Calculated properties

Crystal  Functional  Remark  Thermochemical threshold E_th(0 K) [eV]
gas-phase dissociative electron attachment e⁻ + Co(MeCp)(CO)2 → Co(MeCp)(CO)⁻ + CO  ωB97M-V//ωB97X-D3(BJ)  not checked against measurements; the double hybrid and the other functionals disagree; spin-contaminated  0.36
the gas-phase dissociative ionization e⁻ + SiFBr2 → SiBr2 + F⁺ + 2 e⁻  PBE0-D3(BJ)//ωB97X-D3(BJ)  not checked against measurements  22.06
gas-phase DEA channel MgH(NH2) + e⁻ → MgH + NH2⁻  ωB97M-V//ωB97X-D3(BJ)  not checked against measurements  3.01
gas-phase DEA reaction SeO2Br2 + e⁻ → SeO2Br + Br⁻  PBE0-D3(BJ)//ωB97X-D3(BJ)  not checked against measurements  -1.77